Computed values

r²SCAN+rVV10 on rev-vdW-DF2 geometries predicts that an ordered monolayer of the thiol C7H8S (R-SH → RS* + ½ H2, R = benzyl) on unmodified iridium (111) (2-molecule cell, 5.24 molecules/nm²) (remark: not checked against measurements) has a work function of the uncoated surface of 5.64 eV.